Simulation summary

According to r²SCAN, BeCd3Te4 [P3m1] has a V/N of 32.1 Å3/atom.